{"compound": "HgInAlO4", "space_group": "Imma, orthorhombic", "method": "DFT-r2SCAN", "theoretical bandgap energy [eV]": 1.04}